Q: What does PBEsol (partly with r2SCAN force constants) + T-matrix and Boltzmann transport give for the iron interstitial (Feᵢ) in 4H-SiC (4H, q = -2, without phonon-carrier scattering, isotropic average) (remark: the same calculation in r2SCAN missed its lab check on dopants that give free carriers; the defect's scattering is probably a little low; from a small supercell, whose images affect the defect strongly)?
A: The lattice contribution to the thermal conductivity at 300 K with 1 × 10¹⁷ defects per cm³ is 424 W m⁻¹ K⁻¹, the 300 K lattice thermal conductivity at a defect density of 1E18 cm-3 is 414 W m⁻¹ K⁻¹, the 300 K lattice thermal conductivity at a defect density of 1E19 cm-3 is 344 W m⁻¹ K⁻¹ and the phonon thermal conductivity at 300 K and a defect density of 1 × 10²⁰ cm⁻³ is 185 W m⁻¹ K⁻¹.